Computed values

* intermetallic CaScCu2Pb2 in P-3m1, trigonal: DFT-LDA density of states within about 0.2 eV of the Fermi level 0.461 states/eV per atom
* indium monobismuthide (InBi) in P4/nmm, tetragonal: DFT-LDA density of states within about 0.2 eV of the Fermi level 0.268 states/eV per atom, mean Fermi velocity 6.599 10⁵ m/s
* intermetallic Ca2Zn3La in P4/mmm, tetragonal: WC density of states within about 0.2 eV of the Fermi level 0.848 states/eV per atom
* intermetallic TiPtZn in P4mm, tetragonal: HSE06 hybrid DFT density of states within about 0.2 eV of the Fermi level 0.585 states/eV per atom
* γ-TiCu in P4/nmm, tetragonal, under biaxial strain of +3% in the (110) plane: DFT-LDA density of states within about 0.2 eV of the Fermi level 0.632 states/eV per atom, mean Fermi velocity 3.808 10⁵ m/s, energy relative to the unstrained cell 20.55 meV/atom, mean in-plane stress, positive in tension 7.889 GPa
* TaMoW8 in P-1: BEEF-vdW density of states within about 0.2 eV of the Fermi level 0.402 states/eV per atom
* intermetallic IrRhAl2 in Fm-3m, cubic: MS1 density of states within about 0.2 eV of the Fermi level 0.307 states/eV per atom, mean Fermi velocity 4.437 10⁵ m/s
* vanadium metal (V) in Fddd, orthorhombic: rev-vdW-DF2 density of states within about 0.2 eV of the Fermi level 1.326 states/eV per atom, mean Fermi velocity 3.956 10⁵ m/s
* palladium platinum fluoride PdPtF6 in R-3, rhombohedral, uniaxial strain ε = -1% along [0001]: HSE06 hybrid DFT (remark: doubtful: it relaxed to a cell whose proportions differ from the given one's by over 8%) density of states within about 0.2 eV of the Fermi level 0.553 states/eV per atom, energy relative to the unstrained cell 0.152 meV/atom, uniaxial stress, positive in tension -0.316 GPa
* HfPdAgSi2 in I-4m2: r2SCAN meta-GGA density of states within about 0.2 eV of the Fermi level 0.278 states/eV per atom, Drude plasma energy (mean over directions) 4.393 eV, Drude plasma energy (in the basal plane) 4.287 eV, Drude plasma energy (along c) 4.596 eV, resistivity times mean free path, ρλ (mean over directions) 16.35 10⁻¹⁶ Ω m², resistivity times mean free path, ρλ (in the basal plane) 17.35 10⁻¹⁶ Ω m²
* Cr3N2 in R-3m, -2.4% uniaxial strain along [1-100], other dimensions held: r2SCAN meta-GGA density of states within about 0.2 eV of the Fermi level 0.675 states/eV per atom, energy relative to the unstrained cell 9.583 meV/atom, uniaxial stress, positive in tension -15.28 GPa
* Zr3Zn in I4/mmm: DFT-LDA density of states within about 0.2 eV of the Fermi level 0.657 states/eV per atom, mean Fermi velocity 3.503 10⁵ m/s
* rutile vanadium(IV) oxide in P42/mnm, tetragonal, at 4.5 gigapascals: WC density of states within about 0.2 eV of the Fermi level 0.502 states/eV per atom, spin polarisation near the Fermi level 85.55 %, largest spin moment on one atom 0.890 μB
* zirconium palladium antimonide Zr2PdSb3 in P-4m2, tetragonal, under biaxial strain of +3% in the (001) plane: MS-B86bl density of states within about 0.2 eV of the Fermi level 0.552 states/eV per atom, energy relative to the unstrained cell 19.05 meV/atom, mean in-plane stress, positive in tension 4.473 GPa
* intermetallic Mg2NiCu3 in R-3m, rhombohedral: DFT-LDA density of states within about 0.2 eV of the Fermi level 0.344 states/eV per atom
* CaCo2SiSb in I4mm, tetragonal: GGA-PBEsol density of states within about 0.2 eV of the Fermi level 0.624 states/eV per atom
* intermetallic TaAu3 in P-6m2, hexagonal: GGA-PBEsol density of states within about 0.2 eV of the Fermi level 0.444 states/eV per atom, mean Fermi velocity 6.136 10⁵ m/s, Drude plasma energy (mean over directions) 5.653 eV, Drude plasma energy (in the basal plane) 6.071 eV, Drude plasma energy (along c) 4.707 eV, resistivity times mean free path, ρλ (mean over directions) 11.26 10⁻¹⁶ Ω m²
* copper lanthanum nitride CuLa2N2 in I4/mmm, tetragonal: DFT-LDA density of states within about 0.2 eV of the Fermi level 0.356 states/eV per atom
* tantalum molybdenum vanadium carbide Ta2Mo3VC3 in P3m1, trigonal: r2SCAN meta-GGA density of states within about 0.2 eV of the Fermi level 0.437 states/eV per atom
* BaMnPF in P4/nmm: optPBE-vdW density of states within about 0.2 eV of the Fermi level 0.672 states/eV per atom, spin polarisation near the Fermi level -72.82 %, largest spin moment on one atom 1.446 μB
* intermetallic Ti4V in I4/m, tetragonal: TASK density of states within about 0.2 eV of the Fermi level 1.758 states/eV per atom
* silver platinum antimonide AgPtSb in F-43m, cubic: r2SCAN meta-GGA density of states within about 0.2 eV of the Fermi level 0.455 states/eV per atom, mean Fermi velocity 8.964 10⁵ m/s, Drude plasma energy (mean over directions) 6.817 eV, resistivity times mean free path, ρλ (mean over directions) 9.638 10⁻¹⁶ Ω m²
* intermetallic CdIrZn2 in I-4m2, tetragonal: r2SCAN meta-GGA density of states within about 0.2 eV of the Fermi level 0.325 states/eV per atom, mean Fermi velocity 6.832 10⁵ m/s, Drude plasma energy (mean over directions) 5.234 eV, Drude plasma energy (in the basal plane) 5.298 eV, Drude plasma energy (along c) 5.103 eV, resistivity times mean free path, ρλ (mean over directions) 12.83 10⁻¹⁶ Ω m²
* La2NiSi in R3m, on the lattice of La2NiGa: LDA (VWN) density of states within about 0.2 eV of the Fermi level 0.850 states/eV per atom, mean Fermi velocity 2.339 10⁵ m/s